Simulation summary

Formula; Symmetry; Case; Functional; Remark; Result
DyCN2F; No. 63; -; DFT-r2SCAN; 4f moments left out; net magnetization 0.0 Bohr magnetons per atom
Zn5In4As4Te5; Cmc21; -; r²SCAN+rVV10; -; V/N 28 Å3/atom
AgLuOTe; No. 129; -; DFT-r2SCAN; -; net magnetization 0.0 Bohr magnetons per atom
Ir6Mg2B; No. 225; -; DFT-r2SCAN; -; V/N 14 Å3/atom
HfTaMoO6; P42nm; start: r²SCAN; spin-polarised G0W0 from r²SCAN; -; G0W0 quasiparticle energy of the lowest unoccupied d level measured from EC (r2SCAN start) 0.00 eV
LiCe2Os3; C2/m; (001) surface; DFT-r2SCAN; -; surface energy σ 1.1 J/m^2
ZrTeO4; No. 14; -; DFT-HSE06; -; computed E_gap 4.0 eV
Pd2Ca5Ge; No. 140; -; DFT-r2SCAN; -; bulk modulus K 41 GPa
SnNi; No. 12; (100) face; DFT-r2SCAN; on the first side of (100), next to Ni; activation barrier Ea for H2S(ads) dissociation calculated with the r2SCAN functional 0.31 eV
Ga3NiMg3; No. 12; (20-1) face, ISPIN = 1; DFT-r2SCAN; -; surface energy σ 0.8 J/m^2
Al3BaGe; No. 123; -; DFT-r2SCAN; -; "density ρ 4.09 g/cm^3; energy above the convex hull of competing phases 48 meV per atom; cohesive energy Ec 3.68 eV per atom; DOS at the Fermi level 0.28 per eV per atom"
LaAlN2; I-42d; (101) surface; DFT-r2SCAN; -; surface energy σ 1.2 J/m^2
GeSiO4; No. 152; -; G0W0 from r²SCAN; -; "onset energy of fast electron-initiated impact ionization (G0W0) 15.3 eV; hole energy at the onset of rapid impact ionization from G₀W₀ 17.9 eV; hot-electron lifetime 15 eV above the conduction band edge (G0W0) 10.7 fs; one-shot GW band gap adopted for the impact-ionization rate calculation 8.11 eV"
Co4Cu3CaO12; No. 204; -; DFT-r2SCAN; -; "density ρ 6.21 g/cm^3; energy above the convex hull of competing phases 12 meV per atom; cohesive energy Ec 4.60 eV per atom; DOS at the Fermi level 0.48 per eV per atom"
Hf2Ga2MgSe8; No. 164; -; r²SCAN+rVV10; -; "density ρ 5.97 g/cm^3; energy above the convex hull of competing phases 14 meV per atom; cohesive energy Ec 4.49 eV per atom"
AcN; No. 225; -; r²SCAN+rVV10; -; "shear modulus 63 GPa; elastic modulus (E) 160 GPa"
Pb4O3I2; No. 55; -; r²SCAN+rVV10; -; "computed minimum direct band gap 1.70 eV; computed electronic band gap Eg with SOC included 1.51 eV"
Pt4Y2LaBa; No. 59; -; DFT-r2SCAN; -; net magnetization 0.0 Bohr magnetons per atom
Pd8AgSr7F48; No. 2; -; DFT-HSE06; -; computed E_gap 2.5 eV
Ag5W3V10Ti2; No. 123; (001) face; DFT-PBEsol; -; surface energy σ 1.1 J/m^2
PtZn3; Cm; (110) surface; DFT-r2SCAN; -; surface energy σ 1.4 J/m^2
FeGe16Si6O48P; No. 1; (-111) face; DFT-r2SCAN; may be polar; surface energy σ 1.2 J/m^2
Ga6Ag5O12; No. 59; -; DFT-r2SCAN; -; "shear modulus 41 GPa; elastic modulus (E) 113 GPa"
BaZnPO4F; No. 14; -; DFT-r2SCAN; -; bulk modulus K 58 GPa